DFT results

compound; case; method; remark; shortest adsorbate–surface Hf–N distance (Hf of the adsorbate, N of the surface) [Å]; shortest adsorbate–surface N–Ti distance (N of the adsorbate, Ti of the surface) [Å]; maximum relative elongation of the molecule's Hf–N bonds on adsorption [%]; net charge of the adsorbed molecule by Bader charge analysis [e]
clean (100) surface of TiN; tetrakis(ethylmethylamido)hafnium adsorbed, slab cell with a surface area of 1.16 nm²; r2SCAN+rVV10; crowded by its periodic images; 2.28; 2.34; 8; -0.24